Simulation summary

When the Ni-Ir-Ga compound Ni2IrGa [F-43m, No. 216] is calculated with DFT-r2SCAN, the magnetization M is 0.30 μB per atom. When K2MnP2O7 [P21/c] is calculated with r2SCAN+U, the largest sphere-integrated spin magnetic moment is 4.29 μ_B and the energy difference E_non-AM − EAM between the most stable non-altermagnetic and altermagnetic orders is -1.3 meV per magnetic atom. When Cs3Cd2Br5Cl2 [I4/mmm] is calculated with r2SCAN+rVV10, the m*_DOS (electrons) is 0.56 mₑ, the effective conduction band density of states (300 K) is 1.1e+19 cm⁻³, the energy offset of the second conduction band from the first is 1.36 eV, the effective mass of holes is 2.8 mₑ, the valence band DOS mass is 6.4 mₑ and the 300 K effective density of valence-band states NV is 4.1e+20 cm⁻³. When Ca3AuAl3Ge2 [P-62m] is calculated with DFT-r2SCAN, the calculated band gap with SOC is 0.00 eV. When CeCo2CmO6 [P21, No. 4] is calculated with r2SCAN+U, the number of 5d electrons per cerium atom in filled states is 1.4, the DOS-weighted average of E − E_VBM over occupied Ce 5d states is -3.86 eV, the number of 4f electrons per cerium atom in filled states is 0.8, the DOS-weighted average of E − E_VBM over occupied Ce 4f states is -2.07 eV, the number of 3d electrons per cobalt atom in filled states is 7.0 and the DOS-weighted average of E − E_VBM over occupied Co 3d states is -3.77 eV. We ran DFT-r2SCAN on Rh2AgSn [Fm-3m] and found that its number of 5p electrons per tin atom in filled states is 2.6 and its barycentre of the filled part of the Sn 5p band referenced to the Fermi energy is -3.96 eV. We ran DFT-r2SCAN on the Am-Au compound AmAu4 [I4/mmm, No. 139] and found that its average QTAIM atomic volume of Am is 20.4 Å³ and its average QTAIM atomic volume of Au is 21.4 Å³. We ran DFT-r2SCAN on the Pd-Cu-Bi compound Pd2CuBi [Fm-3m, No. 225] and found that its number of 4d electrons per palladium atom in filled states is 9.4, its barycentre of the filled part of the Pd 4d band referenced to the Fermi energy is -3.03 eV, its number of 3d electrons per copper atom in filled states is 9.8, its barycentre of the filled part of the Cu 3d band referenced to the Fermi energy is -2.35 eV, its number of 6s electrons per bismuth atom in filled states is 1.7 and its barycentre of the filled part of the Bi 6s band referenced to the Fermi energy is -11.32 eV.